Simulation summary

- ordered Sr₀.₅Ca₀.₅TiPd₂Sb₂ (I4̄): DFT-r2SCAN theoretical least direct gap 0.64 eV
- (112̄0) HfSnO₃ surface (R3m): DFT-r2SCAN surface energy 0.91 J/m²